First-principles data

We ran PBEsol ΔSCF on r2SCAN+rVV10 geometries on a Cl atom (bonded to W; one of 3 alike) of intact adsorbed WCl6 on pristine RuAl (110) facet (θ = 1.00 nm⁻²) (remark: not checked against measurements; at best metastable, as a reacted form is lower; a charge-transfer final state, so the main line may lie higher) and found that its BE(Cl 2p3/2) + Φ(adsorbate-free surface) − BE(Cl 2p3/2, Cl bonded to W in WCl6 gas) is -2.81 eV.
We ran transition-state theory on r2SCAN+rVV10 on the reaction CH3* + H* → CH4(g) (recombinative desorption) at neighbouring atoms of two dimers in one row (Si-CH3 and Si-H) on Si(001)-(2×1), bare except at the reaction site (A = 2.36 nm² per surface cell) (remark: this method missed its lab check on barriers) and found that its base-10 logarithm of the barrier-crossing rate constant in s⁻¹ at 400 °C is -7.9, its base-10 logarithm of the barrier-crossing rate constant in s⁻¹ at 600 °C is -3.1, its base-10 logarithm of the barrier-crossing rate constant in s⁻¹ at 800 °C is -0.1 and its base-10 logarithm of the barrier-crossing rate constant in s⁻¹ at 1000 °C is 2.0.
We ran HSE06 on r2SCAN geometries on a Ga atom (bonded to 4 O; 3.34 Å from the defect) at an O vacancy (charge +2; the missing O was bonded to 2 In and 1 Ga; nearest metals In at 2.1 Å, Ga at 2.5 Å, In at 2.6 Å, In at 3.2 Å and In at 3.3 Å) in amorphous In-Ga-O with In:Ga = 1:1 (remark: such values missed their lab check; a learned potential made the glass; includes a lasting rearrangement of the glass) and found that its quadrupole interaction constant C_Q of the ⁷¹Ga nucleus is 10.8 MHz.
When the cleavage of the Si–N bond of the silicon nitride cluster model Si(NHSiH3)2(NH2)-NH2 by H3PO4 in aqueous solution (microsolvated by 3 extra waters, 1 mol/L etchant, associative route) is calculated with ωB97M-V/SMD//B3LYP-D4 (remark: this method missed its lab check; ωB97M-V's Si-N barriers are far below those from measured etch rates), the gas-phase electronic energy component of the Gibbs free energy of activation at 25 °C is 36.9 kJ/mol, the implicit solvation contribution to the free energy barrier at 25 °C is -24.4 kJ/mol, the ZPE correction to the activation free energy at 25 °C is 2.6 kJ/mol, the thermal enthalpy correction to ΔG‡ (excluding ZPE) at 25 °C is -2.4 kJ/mol and the entropy term (-TΔS) of the free energy barrier at 25 °C is 5.5 kJ/mol.